DFT results

Within DD-PBE0 on HSE06 geometries, a nickel substitutional in diamond cubic elemental silicon (charge +1, spin 1/2, about C3v symmetry, nucleus: Si with 4 Si at 2.35 to 2.37 Å, 3.92 Å from the atom with the most spin, mean of 3 alike) (remark: sensitive to the k-mesh; the isotropic part lacks core polarization) is found to have a ²⁹Si Fermi contact term of -16.2 MHz and an anisotropic ²⁹Si hyperfine constant b (A∥ = a + 2b) of -4.82 MHz.

Within vdW-DF2, adsorbed NF3 on bare Co(0001) (coverage 1.19 per nm², reacted: split into N (on Co) and 3 × F (on Co), 3 F-N bonds opened) (remark: the same calculation in r2SCAN+rVV10 missed its lab check; other products may be lower) is found to have a reactive adsorption energy from the gas (negative if exothermic) of -7.99 eV.

the SiH3SiH2 adsorbate on Cu(111) was studied in optB88-vdW//rev-vdW-DF2 (remark: the same calculation in rev-vdW-DF2 missed its lab check), where its ΔE_f [SiH4(g)/H2(g) reference] equals -0.59 eV.

Bi on Hf's site in monoclinic HfO2 [P21/c] (net spin 0 μB at charge +1 and 1 μB at charge 0) was studied in DD-r2SCAN (remark: one charge is never the lowest (negative U)), where its (+1/0) level relative to the valence band maximum equals 2.57 eV and its (+1/0) level's depth below the conduction band minimum equals 4.01 eV.